| Crystal | Space group | Case | Method | Remark | Result |
|---|---|---|---|---|---|
| CdNa<sub>2</sub>Br<sub>4</sub> | No. 65 | -0.75% axial strain in the [001] direction | mTASK | - | median energy of the optical transitions 11.86 eV |
| IrGe2 | Fm-3m | - | r²SCAN | - | formation energy -0.24 eV/atom |
| Ni<sub>8</sub>Pt<sub>3</sub>Fe | No. 10 | +3% (100) biaxial strain | GGA-PBEsol | - | density of states within about 0.4 eV of the Fermi level 1.366 states/eV per atom; spin polarisation near the Fermi level -47.50 %; largest spin moment on one atom 2.918 μB; energy relative to the unstrained cell 21.40 meV/atom; mean in-plane stress, positive in tension 9.356 GPa |
| Sn<sub>2</sub>Mn<sub>2</sub>Lu | No. 139 | - | PET-OMat-S (machine-learned potential) | not the ground state | elastic constant C44 34.11 GPa; Poisson's ratio (Hill average) 0.342 |